Compound  Symmetry  Theory  Nearest neighbours (Ge–S) [Å]  Nearest neighbours (Mg–S) [Å]
Mg4GeS6  Cc, No. 9  r2SCAN  2.18  2.47